| compound | system | functional | remark | result |
|---|---|---|---|---|
| beta-Si3N4 (0001) surface, 6.0 NH2/nm² + 6.0 NH/nm² | reaction N-H* + Ti(NMe2)4 → N-Ti(NMe2)3* + HNMe2 (first ligand exchange), surface cell area 1.50 nm² | HSE06-D3(BJ)//r2SCAN+rVV10 | r2SCAN+rVV10 missed its lab check on barriers; includes a rearrangement after desorption | effective energy barrier including the desorption step (largest climb from any state to any later state) 1.24 eV |
| gaseous triethylgallium (GaEt3) | C atom (bonded to 2 H, C and Ga; one of 3 alike), isolated molecular species | PBEsol ΔSCF on r2SCAN+rVV10 geometries | its lab check passed, but lacked some of these elements | C 1s core-electron binding energy (CEBE) relative to vacuum after calibration to a single measured line 289.61 eV; carbon 1s core-electron binding energy shift (ΔCEBE) from C bonded to 4 H in gaseous CH4 -1.23 eV |